- GaIr<sub>3</sub> [No. 44]: r²SCAN Ir 5d partial density of states at the Fermi level per eV per Ir atom 0.89, Ga 4s partial density of states at the Fermi level per eV per Ga atom 0.14, Ga 4p partial density of states at the Fermi level per eV per Ga atom 0.14
- N<sub>4</sub>OSc<sub>5</sub> [No. 71]: r²SCAN Sc 3d partial density of states at the Fermi level per eV per Sc atom 0.25, O 2p partial density of states at the Fermi level per eV per O atom 0.023, N 2p partial density of states at the Fermi level per eV per N atom 0.034
- GePd<sub>2</sub>Sr<sub>2</sub> [No. 43]: r²SCAN Sr 4d partial density of states at the Fermi level per eV per Sr atom 0.10, Pd 4d partial density of states at the Fermi level per eV per Pd atom 0.038, Ge 4s partial density of states at the Fermi level per eV per Ge atom 0.008, Ge 4p partial density of states at the Fermi level per eV per Ge atom 0.10
- Pd2RhTe6 [C2/m]: r2SCAN+rVV10 Pd 4d partial density of states at the Fermi level per eV per Pd atom 0.14, Rh 4d partial density of states at the Fermi level per eV per Rh atom 0.25, Te 5s partial density of states at the Fermi level per eV per Te atom 0.013, Te 5p partial density of states at the Fermi level per eV per Te atom 0.36
- LaMg<sub>4</sub>Pd<sub>2</sub> [No. 65]: r²SCAN La 5d partial density of states at the Fermi level per eV per La atom 0.96, La 4f partial density of states at the Fermi level per eV per La atom 0.10, Pd 4d partial density of states at the Fermi level per eV per Pd atom 0.14
- COTi<sub>3</sub> [No. 15]: r²SCAN Ti 3d partial density of states at the Fermi level per eV per Ti atom 0.89, C 2p partial density of states at the Fermi level per eV per C atom 0.080, O 2p partial density of states at the Fermi level per eV per O atom 0.086
- Y6SiTe3S2 [C2/m]: r2SCAN+rVV10 Y 4d partial density of states at the Fermi level per eV per Y atom 0.61, Si 3p partial density of states at the Fermi level per eV per Si atom 0.10, Te 5s partial density of states at the Fermi level per eV per Te atom 0.005, Te 5p partial density of states at the Fermi level per eV per Te atom 0.084, S 3p partial density of states at the Fermi level per eV per S atom 0.045
- AuBa<sub>2</sub>Pt<sub>2</sub> [No. 15]: r²SCAN Ba 5d partial density of states at the Fermi level per eV per Ba atom 0.28, Pt 5d partial density of states at the Fermi level per eV per Pt atom 0.14, Au 5d partial density of states at the Fermi level per eV per Au atom 0.051
- NbNiP<sub>2</sub> [No. 62]: r²SCAN Nb 4d partial density of states at the Fermi level per eV per Nb atom 0.45, Ni 3d partial density of states at the Fermi level per eV per Ni atom 0.37, P 3p partial density of states at the Fermi level per eV per P atom 0.17
- AgMgP [No. 194]: r²SCAN Ag 4d partial density of states at the Fermi level per eV per Ag atom 0.007, P 3p partial density of states at the Fermi level per eV per P atom 0.026
- LaY2Ag2Al7 [R-3m]: r²SCAN La 5d partial density of states at the Fermi level per eV per La atom 0.73, La 4f partial density of states at the Fermi level per eV per La atom 0.076, Y 4d partial density of states at the Fermi level per eV per Y atom 0.83, Ag 4d partial density of states at the Fermi level per eV per Ag atom 0.042, Al 3p partial density of states at the Fermi level per eV per Al atom 0.23
- P<sub>2</sub>RhW [No. 194]: r²SCAN W 5d partial density of states at the Fermi level per eV per W atom 0.47, Rh 4d partial density of states at the Fermi level per eV per Rh atom 0.59, P 3p partial density of states at the Fermi level per eV per P atom 0.29
- Ba<sub>2</sub>BiSbTe<sub>5</sub> [No. 36]: r2SCAN+rVV10 Ba 5d partial density of states at the Fermi level per eV per Ba atom 0.025, Bi 6s partial density of states at the Fermi level per eV per Bi atom 0.001, Bi 6p partial density of states at the Fermi level per eV per Bi atom 0.13, Sb 5s partial density of states at the Fermi level per eV per Sb atom 0.035, Sb 5p partial density of states at the Fermi level per eV per Sb atom 0.12, Te 5s partial density of states at the Fermi level per eV per Te atom 0.006
- CoRu<sub>2</sub>V<sub>3</sub> [No. 123]: r²SCAN V 3d partial density of states at the Fermi level per eV per V atom 1.18, Co 3d partial density of states at the Fermi level per eV per Co atom 0.28, Ru 4d partial density of states at the Fermi level per eV per Ru atom 0.42
- MoNbTa<sub>14</sub> [No. 65]: r²SCAN Ta 5d partial density of states at the Fermi level per eV per Ta atom 0.97, Nb 4d partial density of states at the Fermi level per eV per Nb atom 1.08, Mo 4d partial density of states at the Fermi level per eV per Mo atom 0.65
- HoMo<sub>6</sub>Se<sub>8</sub> [No. 148]: r²SCAN Ho 5d partial density of states at the Fermi level per eV per Ho atom 0.20, Mo 4d partial density of states at the Fermi level per eV per Mo atom 0.82, Se 4p partial density of states at the Fermi level per eV per Se atom 0.26
- Mo<sub>8</sub>V<sub>3</sub> [No. 12]: r²SCAN V 3d partial density of states at the Fermi level per eV per V atom 0.58, Mo 4d partial density of states at the Fermi level per eV per Mo atom 0.37
- Au<sub>2</sub>PdPtSn<sub>6</sub> [No. 14]: r²SCAN Pd 4d partial density of states at the Fermi level per eV per Pd atom 0.14, Pt 5d partial density of states at the Fermi level per eV per Pt atom 0.15, Au 5d partial density of states at the Fermi level per eV per Au atom 0.081, Sn 5s partial density of states at the Fermi level per eV per Sn atom 0.063, Sn 5p partial density of states at the Fermi level per eV per Sn atom 0.35
- Ba<sub>5</sub>Rh<sub>2</sub> [No. 15]: r²SCAN Ba 5d partial density of states at the Fermi level per eV per Ba atom 0.61, Rh 4d partial density of states at the Fermi level per eV per Rh atom 0.24
- AgLa<sub>2</sub>Mg<sub>4</sub>Ru [No. 38]: r²SCAN La 5d partial density of states at the Fermi level per eV per La atom 1.14, La 4f partial density of states at the Fermi level per eV per La atom 0.12, Ru 4d partial density of states at the Fermi level per eV per Ru atom 0.64, Ag 4d partial density of states at the Fermi level per eV per Ag atom 0.041
- Sc6Au5Zn [Cmmm]: r²SCAN Sc 3d partial density of states at the Fermi level per eV per Sc atom 0.77, Au 5d partial density of states at the Fermi level per eV per Au atom 0.078, Zn 3d partial density of states at the Fermi level per eV per Zn atom 0.014
- Ba<sub>4</sub>P<sub>5</sub>Pt<sub>5</sub> [No. 63]: r²SCAN Ba 5d partial density of states at the Fermi level per eV per Ba atom 0.24, Pt 5d partial density of states at the Fermi level per eV per Pt atom 0.30, P 3p partial density of states at the Fermi level per eV per P atom 0.41
- PdSeY<sub>2</sub> [No. 63]: r²SCAN Y 4d partial density of states at the Fermi level per eV per Y atom 0.82, Pd 4d partial density of states at the Fermi level per eV per Pd atom 0.12, Se 4p partial density of states at the Fermi level per eV per Se atom 0.071
- AlZn<sub>3</sub>Zr<sub>2</sub> [No. 25]: r²SCAN Zr 4d partial density of states at the Fermi level per eV per Zr atom 1.05, Zn 3d partial density of states at the Fermi level per eV per Zn atom 0.018, Al 3p partial density of states at the Fermi level per eV per Al atom 0.16